Computed values

Al₄GaNAs₄ [#8] by HSE → calculated widest band gap in the vicinity of the Fermi level 1.246 eV, calculated E_LUMO − E_HOMO 1.246 eV